r²SCAN predicts that LaPd4Ge2 (space group P42/mnm) has a density of states within about 0.4 eV of the Fermi level of 0.521 states/eV per atom.

HSE06 gives a neutral Na interstitial in Cs2NaNbOF5 (space group I4mm) (30-atom cell) (remark: doubtful: the average over energy may be far from the value at the Fermi level itself, and can even change the other way) a density of states within about 0.4 eV of the Fermi level of 0.266 states/eV per atom.